DFT results

Calculations on the reaction Ru(EtCp)* → Ru(cyclo[C(CH2CH2)CHCHCHCH])* + H* on Ru(10-11) with optB88-vdW//rev-vdW-DF2 (remark: the same calculation in rev-vdW-DF2 missed its lab check) yield an activation barrier from the adsorbed reactant of 0.70 eV.
With RPBE//rev-vdW-DF2, we obtain for the surface reaction cyclo[C(CH2CH3)CH2CH2CH2CH2CH2](ads) → cyclo[C(CH2CH3)CH2CH2CH2CH2CH](ads) + H(ads) on Mo(111) an activation barrier from the adsorbed reactant of 0.41 eV.